## orthorhombic FePd2Pt (Fmmm, no. 69)
r²SCAN results
remark: doubtful: it includes the strain energy of another functional's geometry
enthalpy of mixing ΔH_mix from the Pmmm end members FePd3 and FePt3: -34.46 meV per atom